Calculated properties

We ran ωB97X-D3(BJ) on the gas-phase protolysis RhF6 + PH3 → Rh(PH2)F5 + HF and found that its r_H–F (new bond in product 2) is 0.93 angstrom and its MBO of the newly formed H–F bond in product 2 is 0.97.

When a Ga atom (bonded to 5 O; 2.94 Å from the defect) at interstitial H (charge -1; as a hydroxyl; nearest metals Zn at 2.4 Å, Zn at 2.4 Å, Zn at 2.4 Å, Zn at 2.7 Å and Ga at 2.9 Å) in amorphous oxide of Ga and Zn in the atomic ratio 1:2 is calculated with DFT-r2SCAN (remark: such values missed their lab check; a learned potential made the glass; it may ionize in a larger cell; metals trap two of the electrons, and in HSE06 such forms are almost never as stable as charge +1; includes a lasting rearrangement of the glass), the ⁷¹Ga C_Q is -19.4 MHz and the quadrupolar asymmetry parameter ηQ is 0.29.

We ran r²SCAN on HSE06 geometries on a Na–Al defect pair (Na(i)–Al(Si)) in alpha-quartz SiO2 (space group P3221) (charge -1, spin 1/2, about C1 symmetry, nucleus: Al with 4 O at 1.71 to 1.78 Å, part of the defect, 3.24 Å from the atom with the most spin) (remark: this charge is never the stable one) and found that its ²⁷Al quadrupolar coupling constant is 6.46 MHz and its Voronoi spin population of the atom is 0.001 electrons.

We ran DFT-r2SCAN on an O atom (bonded to 1 In and 3 Zn; 3.27 Å from the defect) at an O vacancy holding one H (charge -1; as H on metal; the missing O was bonded to 1 In and 3 Zn; nearest metals In at 1.6 Å, Zn at 2.0 Å, Zn at 2.0 Å, Zn at 2.2 Å and Zn at 3.1 Å) in amorphous mixed oxide of indium, gallium and zinc in the atomic proportions 2:1:3 (remark: such values missed their lab check; a learned potential made the glass; it may ionize in a larger cell; metals trap two of the electrons, and in HSE06 such forms are almost never as stable as charge +1) and found that its oxygen-17 quadrupolar coupling C_Q is 2.96 MHz and its quadrupolar asymmetry parameter ηQ is 0.64.

When SiH3CH3* dissociation to SiH2CH3* + H* over Si-precovered, Si-terminated TaSi2(10-12) (11.8 adatoms/nm²) (1.53 nm² of surface per periodic cell) is calculated with harmonic transition-state theory on RPBE//rev-vdW-DF2, the log10 of the backward rate constant in site⁻¹ s⁻¹ at 300 °C and unit coverages is -2.3 and the common logarithm of the reaction probability per molecule striking the surface from the gas at 300 °C is -9.5.

When a C atom (in C5HF6O2; bonded to O and 2 C; one of 2 alike) of reacted hexafluoroacetylacetone (enol) (split into C5HF6O2 (on Hf) and H (on O)) on hydroxylated monoclinic HfO2 (001) facet with 7.6 μ-OH groups per nm² (θ = 0.95 nm⁻²) is calculated with r²SCAN ΔSCF on r²SCAN+rVV10 geometries (remark: its lab check passed, but had no case like this; other products may be lower; less sure, as electrons probably drifted into a level that the hole pulls down), the EB(C 1s) (adsorbate-free surface E_vac = 0, calibrated to one experimental line) is 292.54 eV.

We ran HSE06 ΔSCF on r²SCAN+rVV10 geometries on a C atom (in C2H5; bonded to 2 H and C, and to Ge of the surface) of reacted AlEt3 (split into C4H10Al (on Ge) and C2H5 (on Ge)) on Ge(100)-p(2×2) (clean, buckled dimers) (θ = 0.78 nm⁻²) (remark: not checked against measurements; other products may be lower) and found that its XPS chemical shift of C 1s with respect to C bound to 2 H, C and Al in gaseous triethylaluminium is -0.77 eV.

We ran LAK on r²SCAN geometries on an O atom (bonded to 1 In, 1 Ga and 1 Zn; to 1 In, 1 Ga and 2 Zn without the defect; 2.92 Å from the defect) at an O vacancy (charge +2; the missing O was bonded to 1 In, 2 Ga and 1 Zn; nearest metals Ga at 2.1 Å, Ga at 2.3 Å, In at 2.7 Å, Ga at 3.0 Å and Zn at 3.0 Å) in amorphous mixed oxide of indium, gallium and zinc in the atomic proportions 2:1:1 (remark: such values missed their lab check; a learned potential made the glass; includes a lasting rearrangement of the glass) and found that its oxygen-17 quadrupolar coupling C_Q is 2.35 MHz.